{"compound": "intermetallic Ca3Cu2Ga4", "space_group": "C2/m", "method": "DFT-r2SCAN", "R(450 nm) [%]": 55, "R(550 nm) [%]": 67, "R(633 nm) [%]": 68, "R(650 nm) [%]": 68}